- HfTaNi4Si4 (Cmmm), at 20 GPa: optB88-vdW near-Fermi-level density of states (DOS, window half-width ≈ 0.2 eV) 0.525 states/eV per atom
- Lu3C2 (P-3m1): r²SCAN+SOC near-Fermi-level density of states (DOS, window half-width ≈ 0.2 eV) 0.398 states/eV per atom
- WNbSiN (Pmm2): GGA-PBEsol near-Fermi-level density of states (DOS, window half-width ≈ 0.2 eV) 0.385 states/eV per atom, mean Fermi velocity ⟨v_F⟩ 4.685 10⁵ m/s, G_H 94.44 GPa, aggregate Young's modulus Y (VRH) 251.8 GPa, direction-averaged Drude plasma frequency 4.509 eV, ρ_0λ averaged over transport directions 15.15 10⁻¹⁶ Ω m²
- Ta5NbCN2 (P3m1): r²SCAN (remark: doubtful) near-Fermi-level density of states (DOS, window half-width ≈ 0.2 eV) 0.371 states/eV per atom
- Pd2Tl3 (P-3m1), under biaxial strain of -0.8% in the (10-10) plane: r²SCAN+SOC near-Fermi-level density of states (DOS, window half-width ≈ 0.2 eV) 0.283 states/eV per atom
- TaPt2 (Immm): optB88-vdW near-Fermi-level density of states (DOS, window half-width ≈ 0.2 eV) 0.560 states/eV per atom, mean Fermi velocity ⟨v_F⟩ 5.762 10⁵ m/s
- Ga2AlNSb2 (P3m1): LAK near-Fermi-level density of states (DOS, window half-width ≈ 0.2 eV) 0.160 states/eV per atom
- InLa2 (I4/mmm): LDA near-Fermi-level density of states (DOS, window half-width ≈ 0.2 eV) 1.050 states/eV per atom, mean Fermi velocity ⟨v_F⟩ 3.847 10⁵ m/s
- ScPdGa (Cmcm): GGA-PBEsol near-Fermi-level density of states (DOS, window half-width ≈ 0.2 eV) 0.445 states/eV per atom, G_H 49.14 GPa, aggregate Young's modulus Y (VRH) 129.4 GPa, direction-averaged Drude plasma frequency 3.674 eV, ρ_0λ averaged over transport directions 18.77 10⁻¹⁶ Ω m², Poisson's ratio ν_H in the Hill approximation 0.317
- La4CuIn (P4/mmm): rev-vdW-DF2 (remark: doubtful) near-Fermi-level density of states (DOS, window half-width ≈ 0.2 eV) 1.349 states/eV per atom
- TaNb2W2Mo (Cmmm): r²SCAN near-Fermi-level density of states (DOS, window half-width ≈ 0.2 eV) 0.680 states/eV per atom
- Fe5Al2 (R-3m): LDA near-Fermi-level density of states (DOS, window half-width ≈ 0.2 eV) 0.833 states/eV per atom, spin polarisation near the Fermi level -18.31 %, maximum local spin moment 2.225 μB
- Rh2Co3Ni (C2/m), +2% [001] uniaxial strain, lateral dimensions fixed: r²SCAN near-Fermi-level density of states (DOS, window half-width ≈ 0.2 eV) 0.853 states/eV per atom, spin polarisation near the Fermi level -59.52 %, maximum local spin moment 2.100 μB, ΔE vs. the undeformed cell 4.261 meV per atom, uniaxial stress (tension positive) 5.623 GPa
- PdNiSi4 (R-3m): r²SCAN near-Fermi-level density of states (DOS, window half-width ≈ 0.2 eV) 0.314 states/eV per atom
- ScNiCu (Imma): GGA-PBEsol near-Fermi-level density of states (DOS, window half-width ≈ 0.2 eV) 0.590 states/eV per atom, G_H 64.93 GPa, aggregate Young's modulus Y (VRH) 168.8 GPa, direction-averaged Drude plasma frequency 3.914 eV, ρ_0λ averaged over transport directions 12.76 10⁻¹⁶ Ω m², Poisson's ratio ν_H in the Hill approximation 0.300
- Ge2W (I4/mmm): rev-vdW-DF2 near-Fermi-level density of states (DOS, window half-width ≈ 0.2 eV) 0.318 states/eV per atom, mean Fermi velocity ⟨v_F⟩ 4.643 10⁵ m/s
- MgTaSb (P4/nmm), on the lattice of MgHfSb: rev-vdW-DF2 near-Fermi-level density of states (DOS, window half-width ≈ 0.2 eV) 0.816 states/eV per atom
- Ni3AgN (Pm-3m): GGA-PBEsol near-Fermi-level density of states (DOS, window half-width ≈ 0.2 eV) 1.042 states/eV per atom, maximum local spin moment 0.000 μB
- CoAl4 (R-3m): HSE near-Fermi-level density of states (DOS, window half-width ≈ 0.2 eV) 0.236 states/eV per atom, spin polarisation near the Fermi level -1.83 %, maximum local spin moment 1.666 μB
- Hf3TaC2N2 (P4/mmm), fixed Hf3ZrC2N2 cell: r²SCAN+SOC near-Fermi-level density of states (DOS, window half-width ≈ 0.2 eV) 0.287 states/eV per atom
- LiRh2Al (Fm-3m): GGA-PBEsol near-Fermi-level density of states (DOS, window half-width ≈ 0.2 eV) 0.704 states/eV per atom, mean Fermi velocity ⟨v_F⟩ 5.456 10⁵ m/s
- InSn (P4/mmm): optPBE-vdW near-Fermi-level density of states (DOS, window half-width ≈ 0.2 eV) 0.614 states/eV per atom, direction-averaged Drude plasma frequency 8.938 eV, unscreened plasma energy in the basal plane 9.376 eV, intraband plasma energy for polarisation parallel to the c axis 7.990 eV, ρ_0λ averaged over transport directions 8.255 10⁻¹⁶ Ω m², ρ_0λ within the basal plane 7.624 10⁻¹⁶ Ω m²
- MgZrPdAg (F-43m): LDA (VWN) near-Fermi-level density of states (DOS, window half-width ≈ 0.2 eV) 0.794 states/eV per atom, mean Fermi velocity ⟨v_F⟩ 3.985 10⁵ m/s
- TaAu3Al2 (P4/mmm): GGA-PBEsol near-Fermi-level density of states (DOS, window half-width ≈ 0.2 eV) 0.326 states/eV per atom, G_H 32.09 GPa, aggregate Young's modulus Y (VRH) 90.38 GPa, c11 209.8 GPa, c12 133.2 GPa, c13 158.4 GPa
- Ru3Al2Si (P4/mmm): BEEF-vdW near-Fermi-level density of states (DOS, window half-width ≈ 0.2 eV) 0.618 states/eV per atom
- Pt3SSe2Te3 (P3m1), +2% uniaxial deformation along [1-100]: HSE06+D3(BJ) (remark: doubtful) near-Fermi-level density of states (DOS, window half-width ≈ 0.2 eV) 0.245 states/eV per atom
- CaAg2Sn3 (P6/mmm): r²SCAN near-Fermi-level density of states (DOS, window half-width ≈ 0.2 eV) 0.398 states/eV per atom, c11 56.10 GPa, c12 56.55 GPa, c13 40.61 GPa, c33 123.0 GPa, c44 2.60 GPa
- Nb4MoN5 (Amm2): r²SCAN near-Fermi-level density of states (DOS, window half-width ≈ 0.2 eV) 0.273 states/eV per atom
- Ag2Zn (I4/mmm): GGA-PBEsol near-Fermi-level density of states (DOS, window half-width ≈ 0.2 eV) 0.283 states/eV per atom, mean Fermi velocity ⟨v_F⟩ 11.44 10⁵ m/s
- ZnZr3 (Pmm2): HSE (remark: doubtful: the average over energy may be far from the value at the Fermi level itself, and can even change the other way) near-Fermi-level density of states (DOS, window half-width ≈ 0.2 eV) 0.750 states/eV per atom
- Ni3Ge (I4/mmm): r²SCAN near-Fermi-level density of states (DOS, window half-width ≈ 0.2 eV) 0.637 states/eV per atom, mean Fermi velocity ⟨v_F⟩ 3.805 10⁵ m/s, direction-averaged Drude plasma frequency 5.314 eV, unscreened plasma energy in the basal plane 4.527 eV, intraband plasma energy for polarisation parallel to the c axis 6.612 eV, ρ_0λ averaged over transport directions 8.586 10⁻¹⁶ Ω m²
- Fe5S4 (I4/m): vdW-DF-cx near-Fermi-level density of states (DOS, window half-width ≈ 0.2 eV) 1.095 states/eV per atom, spin polarisation near the Fermi level -32.07 %, maximum local spin moment 2.648 μB